Task: estimate the PBEsol result for Ga3AuCa2 (space group Cm).
Answer: lowest optical phonon frequency at Γ (imaginary shown as negative) 71.67 cm^-1, electron-phonon interaction constant lambda 0.359 and electronic MFP λe (T = 300 K) 7.450 nm

Q: What does PBEsol give for Cd3BeSeTe3 (space group Cm)?
A: The mean atomic volume is 29.3 Å³ per atom.

Q: What does SCAN give for LaRu2Si2B (space group P4/mmm)?
A: The formation enthalpy is -0.71 eV/atom.

Task: estimate the MACE-MPA-0 (machine-learned potential) result for InCo2Ta (space group Fm-3m).
Answer: mean atomic volume 14.5 Å³ per atom